First-principles data

| formula | system | functional | remark | Co 2p3/2 binding energy (referenced to the Fermi level, calibrated to one measured line) [eV] |
|---|---|---|---|---|
| clean Si-Co-Si trilayer-terminated CoSi2(111) | surface Co atom (bonded to 7 Si, and to C of the adsorbate; 0.7 Å below the adsorbate-free surface's top heavy atom) beside intact adsorbed CO2, at a coverage of 0.91/nm² | RPBE ΔSCF on r2SCAN+rVV10 geometries | its lab check passed, but had no case like this; its calibration, in a metal, may not carry over | 778.93 |
| uncovered (0001) face of cobalt | surface Co atom (bonded to 9 Co, and to O of the adsorbate; 0.2 Å above the adsorbate-free surface's top heavy atom; one of 6 alike) beside reacted MeSO3H (split into CH3O2S (on Co) and OH (on Co)), at a coverage of 1.19/nm² | r2SCAN ΔSCF on r2SCAN+rVV10 geometries | its lab check passed, but had no case like this; its calibration, in a metal, may not carry over; other products may be lower; about the mean of a spin-split line | 778.28 |